Calculated properties

a mean-field microkinetic model on r²SCAN+rVV10//rev-vdW-DF2 (worse than guessing on published processes) run on thermal ALD of TiN on N/Ti-terminated TiN(100) from Ti(CH3)2Cp2, then NH3, doses: 10 Pa for 2 s then 100 Pa for 10 s, with 5 s purges (remark: this model missed its lab check; the model lacks some of a nitride's states, so a lack of growth may be false; the model has no sink for the precursor's carbon, so any that stays limits growth; no growth of TiN; that may be false, as this functional puts deposition too far uphill) finished: net N gain per ALD cycle at a substrate temperature of 100 °C = 0.00 atoms/nm², net Ti gain per ALD cycle at a substrate temperature of 100 °C = 0.00 atoms/nm², net N gain per ALD cycle at a substrate temperature of 300 °C = 0.089 atoms/nm², net Ti gain per ALD cycle at a substrate temperature of 300 °C = 0.089 atoms/nm²